| formula | system | theory | remark | thermochemical threshold energy at 0 K [eV] |
|---|---|---|---|---|
| gas-phase dissociative electron attachment e⁻ + Ti(NMe2)3(O2CH) → Ti(NMe2)2(O2CH)⁻ + NMe2 | - | PBE0-D3(BJ)//ωB97X-D3(BJ) | not checked against measurements; a ground state's spin is unsure | 2.65 |
| the gas-phase dissociative electron attachment e⁻ + SeMe(OtBu) → Se(OtBu)⁻ + CH3 | - | ωB97M-V//ωB97X-D3(BJ) | not checked against measurements | 0.72 |
| gas-phase ion-pair formation e⁻ + PhNMe2 → Ph⁻ + NMe2⁺ (rearranged) + e⁻ | parent molecule: N,N-dimethylaniline | r²SCAN-D4//ωB97X-D3(BJ) | not checked against measurements | 8.79 |
| gas-phase dissociative ionization e⁻ + Sc(NMe2)2(OH) → Sc(NMe2)(OH) + NMe2⁺ (rearranged) + 2 e⁻ | - | CCSD(T)//ωB97X-D3(BJ) | not checked against measurements | 9.60 |
| the gas-phase dissociative ionization e⁻ + V(NtBu)I3 → V(NtBu)I2 + I⁺ + 2 e⁻ | - | PBE0-D3(BJ)//ωB97X-D3(BJ) | not checked against measurements; the double hybrid and the other functionals disagree; includes a large, rough spin-orbit shift | 12.53 |
| the gas-phase ion-pair formation e⁻ + AsH2(NiPr2) → AsH2⁻ + NiPr2⁺ (rearranged) + e⁻ | - | CCSD(T)//ωB97X-D3(BJ) | not checked against measurements | 5.64 |
| gas-phase ion-pair formation e⁻ + SbMe2Ph → SbMePh⁺ + CH3⁻ + e⁻ | - | PBE0-D3(BJ)//ωB97X-D3(BJ) | not checked against measurements | 9.50 |
| gas-phase ion-pair formation e⁻ + Y(vinyl)3 → Y(vinyl)2⁺ + C2H3⁻ + e⁻ | - | ωB97M-V//ωB97X-D3(BJ) | not checked against measurements | 8.15 |
| the gas-phase dissociative electron attachment e⁻ + WHEt5 → WEt5 + H⁻ | - | B2GP-PLYP-D3(BJ)//ωB97X-D3(BJ) | not checked against measurements | 1.59 |
| gas-phase ion-pair formation e⁻ + CrO2(NMe2)2 → CrO2(NMe2)⁻ + NMe2⁺ (rearranged) + e⁻ | - | ωB97M-V//ωB97X-D3(BJ) | not checked against measurements; far from the other functionals; the double hybrid and the other functionals disagree | 5.70 |
| gas-phase dissociative ionization e⁻ + As(iPr)3 → As(iPr)2⁺ + iPr + 2 e⁻ | - | ωB97M-V//ωB97X-D3(BJ) | not checked against measurements | 9.57 |
| gas-phase ion-pair formation e⁻ + IrCp(vtms)(CO) → IrCp(vtms)⁻ (rearranged) + CO⁺ + e⁻ | vtms: vinyltrimethylsilane | ωB97M-V//ωB97X-D3(BJ) | not checked against measurements | 15.39 |